Calculated properties

| Crystal | System | Functional | Remark | Parent-crystal ΔE vs. bulk monoclinic (P21/c) [meV per cation] |
|---|---|---|---|---|
| a free-standing (010) film of 6 cation layers cut from non-polar orthorhombic (Pbcn) HfO2 | indexed on a 4.9 × 5.7 × 5.2 Å cell, with 1 H2O taken up on each face per 25 Å² cell | one-shot HSE06 on r2SCAN+rVV10 orbitals and geometries | not checked against measurements | 65.4 |